GGA-PBEsol gives a (11-20) film of HfZr (about 10 Å thick) a work function of 3.2 eV.
r²SCAN gives a 2D sheet of TaWTe3S a density of states within about 0.4 eV of the Fermi level of 0.511 states/eV per atom and an energy of mixing from TaWS4 and TaWTe4 as such sheets of 30.45 meV/atom.